1. Co$_{3}$PtAl$_{4}$ (P4/mmm): r2SCAN average Bader charge of Co -1.99 e, average Bader charge of Pt -2.05 e, average Bader charge of Al 2.00 e